Formula	Space group	Case	Theory	Surface energy [J/m2]
Sc15Ru20In4Ga	I4/m	(130) surface	r2SCAN	2.00
(010)-oriented BiLaO₂S surface	#63	-	r2SCAN	0.85